First-principles data

1. Ni9AlGe2 in P4/mmm, no. 123, neutral aluminum monovacancy, supercell size: 48 atoms: r2SCAN+rVV10 DOS near EF (about ±0.4 eV) 0.634 states/eV per atom, DOS spin polarization near EF -39.03 %, total spin magnetic moment of the cell 8.338 μB, largest local spin magnetic moment μ_spin 0.489 μB
2. MgLa3In12 in P4/mmm: DFT (r2SCAN) cell parameter a 4.766 Å, unit-cell parameter c 18.57 Å
3. Ta5VCN5 in P3m1, no. 156: PBEsol+DMFT largest persistent d-electron local moment in the paramagnet 0.060 μB, largest unscreened (instantaneous) d-shell local moment 1.690 μB
4. Rb2H2Te in C2/c: DFT (r2SCAN) effective mass of electrons 0.97 m_e
5. Sc3Pd2Cu in P4/mmm, no. 123: TM (remark: doubtful: it includes the strain energy of another functional's geometry) formation energy from the elements -0.61 eV/atom
6. W2C, (11-20) film, about 10 Å thick, with Nb for the outermost W: DFT (r2SCAN) DOS near EF (about ±0.2 eV) 0.509 states/eV per atom
7. SrY2S3 in P-3m1, no. 164, selenium atom occupying a sulfur lattice site (next to 6 Y), on 1 of 12 sublattice sites: r2SCAN+SOC DOS near EF (about ±0.4 eV) 0.312 states/eV per atom
8. Nb3VN4 in P3m1, no. 156, (11-20)-oriented surface, 7.8 Å thin film: DFT-PBEsol DOS near EF (about ±0.2 eV) 0.501 states/eV per atom
9. MoCr2 in P63/mmc, (10-10) surface, 12.4 Å film: DFT-PBEsol DOS near EF (about ±0.2 eV) 1.326 states/eV per atom
10. ThCd2 in P6/mmm, no. 191, (11-20)-oriented surface, 7.5 Å thin film: DFT-PBEsol work function Φ 3.99 eV
11. BaSnZnSb2 in Cc, no. 9, neutral barium monovacancy, vs. pure elements, 30 atoms/cell: hybrid DFT (HSE06) (remark: doubtful: it includes the strain energy of another functional's geometry) formation energy 3.07 eV
12. β-MoSi2: M05-2X calculated maximum bandgap in the neighbourhood of the Fermi energy 2.887 eV, calculated energy separation between the highest filled and lowest empty states 2.887 eV
13. ReSSe in I-4m2, no. 119, neutral hydrogen interstitial, supercell size: 24 atoms: EV93 (remark: doubtful) total spin magnetic moment of the cell 0.172 μB, largest local spin magnetic moment μ_spin 0.030 μB
14. TiPdGe in P31m, no. 157, platinum atom occupying a titanium lattice site, on 1 of 9 sublattice sites: MACE-MPA-0 (machine-learned potential) substitutional energy 0.93 eV
15. clinopyroxene MgGeO3, scandium atom occupying a magnesium lattice site (site 2 of 2), on 1 of 8 sublattice sites: hybrid DFT (HSE06) (remark: doubtful: it includes the strain energy of another functional's geometry) substitutional energy 0.02 eV
16. CsCl2 in C2/m, (010) surface, 9.4 Å film: hybrid DFT (HSE06) electron affinity 3.77 eV